First-principles data

TiSi2 in Fddd, free-standing 1.24 nm thick (111) film, with a the shortest axis and c the longest, 20 atomic layers, both faces Si-terminated and cut 0.28 Å above the next Si layer, with 4.4 Cl atoms/nm² adsorbed in an ordered layer on the top face, 300 K, current along [10-1] | PBEsol on rescaled r²SCAN geometries (remark: not checked against measurements; for the clean film: partly reconstructed from the ideal cut) | fraction of the adsorbate-free film's ballistic conductance along the same lattice direction 0.941
non-crystalline HfO₂ carrying 6.7 fluorine atoms per nm² of surface, N atom (bonded to H and 2 Si, and to Hf of the surface) of intact adsorbed SiMe3(NHSiMe3), θ = 0.84 nm⁻² | r²SCAN ΔSCF on r²SCAN+rVV10 geometries (remark: its lab check passed, but had no case like this; one small patch, and a learned potential made the glass; the surface is metastable, as it has a lower form) | N 1s binding energy (referenced to the vacuum level of the adsorbate-free surface, calibrated to one measured line) 404.03 eV
short-circuited Pt(110)/Hf₀.₅Zr₀.₅O₂(001)/Pt(110) capacitor with a monoclinic (P21/c) film, 8 cation planes thick, ordered alloy, clamped to the polar phase's lattice, twofold axis a along the polar phase's long axis, fcc Pt strained to fit the film, abrupt single-domain model | r²SCAN+rVV10 (remark: the same calculation in HSE06 missed its lab check; the electrode is strained by up to 5.7%; an electrode reconstructed) | interfacial E_C − E_F (top and bottom average) 1.96 eV | p-type SBH (average of both contacts) 2.39 eV
bixbyite diindium trioxide in Ia3̄, Mo replacing In (Mo_In), +1 charge state, total spin 1, In site with 6 bonds to O averaging 2.19 Å, approximate point group C2 | PBEsol on HSE06 geometries | net unpaired spin on all indium atoms combined 0.18 electrons | net unpaired spin on all molybdenum atoms combined 1.32 electrons | net unpaired spin on all oxygen atoms combined 0.50 electrons